DFT results

Q: What does r²SCAN give for tetragonal Co15Ga17 (I4/mmm)?
A: The formation energy is -0.14 eV/atom.

Q: What does r2SCAN+rVV10 give for trigonal K2Pt2In (P-3m1)?
A: The formation energy is -0.27 eV/atom.

Q: What does r²SCAN give for orthorhombic AcGe2 (Cmmm)?
A: The formation energy is -0.66 eV/atom.

Q: What does r²SCAN give for ScHfAu4 (Cmmm)?
A: The formation energy is -0.77 eV/atom.

Q: What does r²SCAN give for triclinic Li2Cu2Mg2PH4Br9 (P1)?
A: The formation energy is -0.96 eV/atom.

Q: What does r²SCAN give for rhombohedral La2Mn2Ni15 (R-3m)?
A: The formation energy is -0.18 eV/atom.

Q: What does r²SCAN give for PrEu2O3 (P-3m1)?
A: The formation energy is -3.02 eV/atom.

Task: estimate the r²SCAN result for orthorhombic TlGa2N3 (Cmc2_1).
Answer: formation energy -0.13 eV/atom

Task: estimate the r²SCAN result for YZr2VO8 (I-42m).
Answer: formation energy -3.46 eV/atom

Q: What does r²SCAN give for C14 W2Co3Si?
A: The formation energy is -0.17 eV/atom.

Q: What does HSEsol give for tetragonal Ba3Ge4Te (I4/mcm)?
A: The formation energy is -0.92 eV/atom.

Task: estimate the r²SCAN result for monoclinic LaTaO4 (P2_1/c).
Answer: formation energy -3.52 eV/atom

Task: estimate the r²SCAN result for trigonal LiCaZnSiC6 (P-3m1).
Answer: formation energy -0.19 eV/atom

Q: What does r²SCAN give for rhombohedral RePtAg (R-3m)?
A: The formation energy is -0.08 eV/atom.

Q: What does r²SCAN give for tetragonal Nb5Te4 (I4/m) (no spin)?
A: The formation energy is -0.44 eV/atom.

Q: What does r²SCAN give for Ni9Be3Si4 (Pm-3m)?
A: The formation energy is -0.48 eV/atom.

Q: What does r2SCANh give for Mg11InSe4S8 (P1)?
A: The formation energy is -1.50 eV/atom.

Task: estimate the HSE result for tetragonal Ba4AgCu3S4F4 (P-42m).
Answer: formation energy -2.21 eV/atom

Task: estimate the r²SCAN result for hexagonal Ba5O(PO4)3 (P6_3/m).
Answer: formation energy -3.03 eV/atom

Q: What does r2SCAN+rVV10 give for rhombohedral Mg4As2O (R-3)?
A: The formation energy is -1.22 eV/atom.

Q: What does r2SCANh give for PoTe15O48 (R-3)?
A: The formation energy is -0.88 eV/atom.

Task: estimate the LDA result for MgIn8 (I4/mmm).
Answer: formation energy -0.03 eV/atom

Task: estimate the HSE result for orthorhombic Hf2Sn3O10 (Cmmm).
Answer: formation energy -2.45 eV/atom

Q: What does r2SCAN+rVV10 give for tetragonal NaMg2InTe4 (I-42m)?
A: The formation energy is -0.85 eV/atom.

Q: What does r2SCAN+rVV10 give for monoclinic Li4In6Se11 (C2)?
A: The formation energy is -0.93 eV/atom.

Task: estimate the r2SCAN+rVV10 result for trigonal MgAl2Ge4As2Te2 (P-3m1).
Answer: formation energy -0.37 eV/atom

Q: What does r²SCAN give for monoclinic Ca2PbSnSi2O10 (P2_1/c)?
A: The formation energy is -2.57 eV/atom.

Q: What does GGA-PBEsol give for orthorhombic Ti5Nb3SnO (C222_1)?
A: The formation energy is -0.65 eV/atom.

Measurements on SnO2 (P42/mnm) find a formation enthalpy of -138.7 kcal/mol (298 K, CO/CO2 equilibrium).
Q: What does r²SCAN give for SnO2 (Pbcn)?
A: The formation energy is -1.86 eV/atom.

Q: What does r2SCAN+rVV10 give for orthorhombic Li2In5As3Te4 (Cmc2_1)?
A: The formation energy is -0.57 eV/atom.

Q: What does r2SCAN+rVV10 give for rhombohedral Na4Hf3Be8 (R-3m)?
A: The formation energy is 0.01 eV/atom.

Q: What does r²SCAN give for ScHfN2 (P4/nmm)?
A: The formation energy is -2.09 eV/atom.